First-principles data

With N12, we obtain for LiBa₂CuP₂ in P-6m2 a computed band gap of 0.44 eV.
With DSH, we obtain for SeS (selenium monosulfide) in P1 (+3% equibiaxial strain in (001), other strain components zero) a computed band gap of 3.38 eV.